crystal & space group & system & functional & remark & result & measured \\
\hline
Ta$_2$NbSi$_3$C$_6$ & P3m1 & - & r2SCAN+D3(BJ) & - & formation enthalpy -0.1 eV per atom & - \\
zinc telluride & F$\bar{4}$3m & +0.75% shear strain between [110] and [001] & WC & - & theoretical band gap E$_g$ 1.2 eV & unstrained ZnTe (cubic, F-43m): band gap = 2.26 eV (300 K) \\
YHfZr & P3m1 & - & DFT (PBEsol) & - & lowest Γ-point phonon frequency excluding acoustic modes (imaginary reported as negative) 55.91 cm^-1 & - \\
Zr$_2$PdNiZn$_2$In$_2$ & P$\bar{4}$m2 & - & MACE-MPA-0 (machine-learned potential) & - & mean atomic volume 17 Å3/atom & - \\
CaAgGaTe$_3$ & Cm & - & DFT (LDA) & doubtful: the gap is so narrow that the bands may be inverted & conduction-band effective mass 0.11 mₑ & - \\
B$_5$N$_3$PAs & Imm2 & at 4 GPa & DFT (r2SCAN) & - & length of lattice vector a 2.851 Å; unit-cell parameter b 2.861 Å; lattice parameter c 20.13 Å; density ρ 4.084 g/cm³; nearest-neighbor distance averaged over all atoms 1.720 Å; shortest center-to-vertex distance in the B coordination polyhedron 1.653 Å & - \\
NiAuIn$_2$ & P$\bar{3}$m1 & - & optB86b-vdW & - & density of states N(E) averaged over approximately E$_F$ ± 0.4 eV 0.454 states/eV per atom & - \\
HfTaNb$_2$C$_4$ & Cmmm & - & DFT (PBEsol) & - & mean atomic volume 11 Å3/atom & - \\
AlBN$_2$ & Pmn2$_1$ & +3% biaxial strain in the (100) plane & DFT (PBEsol) & - & strain energy 27.45 meV atom⁻¹; average in-plane stress (σ$_{xx}$ + σ$_{yy}$)/2 (tensile > 0) 17.74 GPa & - \\
NiPt3Al8 & Pm-3m & - & DFT (r2SCAN) & - & formation enthalpy -0.8 eV per atom & - \\
Ir2ZnAl & P4/mmm & - & DFT (LDA) & - & mean atomic volume 13 Å3/atom & - \\
BaZn$_2$Ge$_2$ & Fmmm & - & hybrid DFT (HSE06) & - & theoretical band gap E$_g$ 0.0 eV & - \\